{"compound": "ZrRuSb", "space_group": "F-43m", "method": "r²SCAN", "shear modulus [GPa]": 49.4, "E-modulus [GPa]": 133, "transverse contraction ratio": 0.35, "theoretical density [g/cm³]": 8.29, "B [GPa]": 148, "elastic anisotropy (universal index)": 0.15}
{"compound": "KNaCoO₃", "space_group": "C2/c", "method": "r²SCAN+U", "avg. Bader vol. (K) [Å3]": 18.1, "avg. Bader vol. (Na) [Å3]": 8.2, "avg. Bader vol. (Co) [Å3]": 8.3, "avg. Bader vol. (O) [Å3]": 15.1}
{"compound": "Ba₂PrPaS₆", "space_group": "P2₁/c", "method": "r²SCAN+rVV10 shifted to the HSE06 gap", "remark": "4f levels left out", "photon energy at which the direct absorption coefficient reaches 1 μm⁻¹ [eV]": 3.21, "calculated blueshift of the absorption onset from the bandgap [eV]": 0.06, "photon energy at which the direct absorption coefficient reaches 10 μm⁻¹ [eV]": 3.35, "direct-transition absorption coefficient α(589 nm) [per μm]": 0.00, "limiting efficiency of a 0.5-micrometre-thick solar cell based on the direct absorption spectrum [%]": 2.8}
{"compound": "LiAl₂PN₄", "space_group": "I-42m", "method": "r²SCAN", "shear modulus [GPa]": 115, "E-modulus [GPa]": 287, "transverse contraction ratio": 0.25, "theoretical density [g/cm³]": 3.13, "B [GPa]": 188, "elastic anisotropy (universal index)": 1.7}
{"compound": "RhAuGe₂", "space_group": "R-3m", "method": "r²SCAN", "average net Bader charge per Rh atom [e]": -0.45, "average net Bader charge per Au atom [e]": -0.24, "average net Bader charge per Ge atom [e]": 0.35}
{"compound": "Ce₃Y₂PuS₆", "space_group": "C2/m", "method": "r²SCAN", "total magnetic moment per atom [μB/atom]": 0.19}
{"compound": "KMg(NH)(NH₂)", "space_group": "Pnma", "method": "r²SCAN shifted to the HSE06 gap", "refractive index extrapolated to infinite wavelength": 1.67, "optical dielectric constant": 2.80, "index of refraction n for 589 nm light": 1.71, "long-wavelength refractive-index anisotropy": 0.024, "birefringence value (Δn) at λ = 589 nm": 0.032, "Abbe no.": 23}
{"compound": "ScCo", "space_group": "Pm-3m", "method": "r²SCAN", "λ at the reflectance dip [nm]": 600, "dip reflectivity R_dip [%]": 46}
{"compound": "Pd₆Cu₅Sb", "space_group": "Cmmm", "system": "121Sb Mössbauer spectrum", "method": "r²SCAN", "Sb Mössbauer isomer shift with respect to InSb [mm/s]": 1.96, "electric quadrupole interaction parameter eQV_zz for antimony [mm/s]": 3.09, "principal component of the electric field gradient at the antimony site [×10²¹ V/m²]": -7.05, "electric field gradient asymmetry η at the antimony nucleus": 0.11}
{"compound": "BaHg₃Sb", "space_group": "I4mm", "method": "r²SCAN+rVV10", "principal component of the electric field gradient at the barium site [×10²¹ V/m²]": 3.78, "electric field gradient asymmetry η at the barium nucleus": 0.00, "abs(CQ) for Ba [MHz]": 21.6, "highest zero-field quadrupole resonance frequency of the Ba nuclei [MHz]": 10.8, "principal component of the electric field gradient at the antimony site [×10²¹ V/m²]": 17.5, "electric field gradient asymmetry η at the antimony nucleus": 0.00}
{"compound": "W₂MnB₂", "space_group": "P4/mbm", "method": "r²SCAN", "elastic constant C11 [GPa]": 546, "elastic constant C12 [GPa]": 171, "elastic constant C13 [GPa]": 208, "elastic constant C33 [GPa]": 558, "elastic constant C44 [GPa]": 251, "elastic constant C66 [GPa]": 196}
{"compound": "C₆H₁₈FeHgN₄Sb₂Se₅", "space_group": "P-1", "method": "r²SCAN+rVV10", "total magnetic moment per atom [μB/atom]": 0.00}